Calculated properties

Formula & Space group & System & Functional & Remark & E$_{surf}$ [J/m2] \\
\hline
NiMoP$_{6}$ & C2/m & (001) face & DFT-r2SCAN & perhaps lowered by a distortion & 0.8 \\
Al$_{4}$La$_{2}$O$_{9}$ & Pbam & (201) face & DFT-r2SCAN & - & 1.2 \\
Zr$_{4}$Ca$_{2}$C$_{3}$O$_{3}$ & P2$_{1}$/m & (001) face & DFT-r2SCAN & - & 0.6 \\
CuBaSi & Immm & (112) face & DFT-r2SCAN & - & 0.7 \\
Al$_{3}$FeO$_{6}$ & R3 & (01-12) face & DFT-r2SCAN & - & 1.7 \\
double perovskite TaGaCa$_{2}$O$_{6}$ & - & (001) face & DFT-r2SCAN & - & 1.4 \\
EuBi6Ge5Te15 & P31m & (2-1-12) surface & r2SCAN+rVV10 & - & 0.4 \\
GeBr$_{2}$ & Pnma & (102) face & r2SCAN+rVV10 & - & 0.1 \\
(C$_{16}$H$_{17}$ONSe)(C$_{16}$H$_{17}$O$_{2}$N) & P1 & (01-1) face & r2SCAN+D4 & - & 0.1 \\
HfMgGdRb$_{3}$O$_{6}$ & C2 & (10-1) face & DFT-r2SCAN & - & 0.5 \\
Tl$_{2}$S & P6$_{3}$/mmc & (0001) face & r2SCAN+rVV10 & - & 0.2 \\
Y$_{5}$Ge$_{4}$Se$_{14}$ & P-1 & (001) face & r2SCAN+rVV10 & - & 0.1 \\